Simulation summary

Formula & System & Theory & Remark & Result \\
\hline
Si(001)-(2×1):H surface (termination intact outside the sites involved) & band of the bend of SiH bonded to Cl and two Si (the lower in wavenumber of 2 such; one mode per cell) at the reacting site before the step Cl* + H* → HCl(g) (with both atoms from the first of two neighbouring top atoms that aren't dimerised (SiH-Cl and GeH-H); each site atom also has an outer H), lateral cell size 2.4 nm² & rev-vdW-DF2 & - & harmonic wavenumber 622 cm-1 \\
inward diffusion of S at the Ni/Si-terminated NiSi(111) surface & axes b < a < c, 1.3 S atoms/nm², from its most stable site on the surface to that up to 2.15 Å deep & rev-vdW-DF2 & not checked against measurements; the saddle leads to a state with a displaced host atom & overall barrier (without zero-point energy) 4.24 eV \\
Al2O3 on Ga-terminated GaAs(001) & Al atom (bonded to 6 O at 1.78 to 2.25 Å; 4.3 Å into the amorphous Al2O3 from the interface) in a stack & r2SCAN ΔSCF on HSE06 geometries & atoms' shifts narrowly missed their lab check; one small model of the interface; the frozen core made Al's shifts 12% off in test molecules & core-level Al 2p binding-energy shift (relative to the mean line inside the amorphous Al2O3) -0.20 eV \\
electron-attachment-induced cleavage of vapor-phase TiBr$_3$ into neutral TiBr$_2$ and the atomic bromine anion & - & r2SCAN-D4//ωB97X-D3(BJ) & not checked against measurements & thermochemical threshold energy at 0 K 0.68 eV \\